missing O atom near the interface of a GeO2 film on Ge(111), interface 1, depth 1.4 Å into a-GeO2, 2 germanium neighbors / HSE06 hybrid DFT (remark: one site in one model; shallow levels aren't counted) / stable charge across the gap of Ge: 0.00 e